Computed values

Q: What does DFT (r2SCAN) give for the (110) surface of LiTa5Os4 (space group C2/m)?
A: The electron work function is 3.61 eV.

Task: estimate the DFT (r2SCAN) result for the (1 1 1) surface plane of Pd$_{3}$Pb$_{3}$Bi$_{4}$ (space group P4/m).
Answer: specific surface energy 0.49 J m-2

Task: estimate the PET-OMat corrected by r2SCAN, by classical dynamics result for Sc4Nb4F27 (space group P-1) (element: F, temperature: 800, vacancies: 0) (remark: an upper limit).
Answer: log₁₀ F tracer diffusivity (or upper bound) in the defect-free crystal at 800 K from MD with a DFT-corrected potential -6.91 cm²/s and logarithm of the fluorine ion conductivity (or its upper limit) in the pristine crystal at 800 K -2.00 log₁₀ of S/cm

Task: estimate the DFT (PBEsol) result for Sr2Ge5N8 (space group Pmn21).
Answer: magnetic moment 0.00 μ_B/atom

Task: estimate the DFT (r2SCAN) result for PbSnP2S6 (space group P21).
Answer: E$_{f}$ -0.48 eV/atom

Task: estimate the hybrid DFT (HSE06) result for Ba4Sb6O19 (space group I41/amd).
Answer: computed band-gap energy 2.02 eV

Q: What does DFT (r2SCAN) give for Ta$_{6}$MoN$_{7}$ (space group P-6)?
A: The density ρ is 14.23 g/cc, the decomposition energy ΔE$_{d}$ (compound minus competing phases) is 38 meV per atom, the cohesive energy (E$_{coh}$) is 7.41 eV/atom and the DOS at the Fermi level is 0.14 per eV per atom.

Measurements on GeSe2 (phase not stated) find a formation enthalpy of -90 kJ/mol (298 K).
Q: What does r2SCAN+rVV10 give for GeSe$_{2}$ (space group P4$_{2}$/nmc)?
A: The E$_{f}$ is -0.27 eV/atom.

Task: estimate the DFT (r2SCAN) result for Hf4Pt4InSb3 (space group P-43m).
Answer: E$_{f}$ -0.89 eV/atom

Task: estimate the DFT (r2SCAN) result for Zr$_{11}$N$_{12}$ (space group R-3m).
Answer: E$_{f}$ -1.81 eV/atom

Task: estimate the r2SCAN+U result for LaMoO$_{4}$ (space group P2$_{1}$/c).
Answer: OH* binding free energy ΔG_OH -0.32 eV

Q: What does hybrid DFT (HSE06) give for Ga2Al2O5 (space group C2/c)?
A: The magnetic moment is 0.00 μ_B/atom.

Q: What does DFT (r2SCAN) give for Sc$_{2}$BeB$_{2}$C (space group P-6m2)?
A: The modulus of rigidity is 185 GPa and the Young's modulus E is 416 GPa.

Task: estimate the hybrid DFT (HSE06) result for YScZn$_{2}$P$_{2}$O$_{2}$ (space group R3m).
Answer: magnetic moment 0.00 μ_B/atom

Task: estimate the DFT (r2SCAN) result for ZrTa$_{3}$N$_{6}$ (space group P1).
Answer: magnetic moment 0.00 μ_B/atom

Q: What does a search for hops corrected in HSE06 (with a learned potential, which alone relaxed some or all structures) give for CrO(PO$_{4}$) (space group P4/n) (ion: H, by: interstitial, directions: 3)?
A: The HSE06 3D percolation barrier for interstitial H migration is 0.18 eV.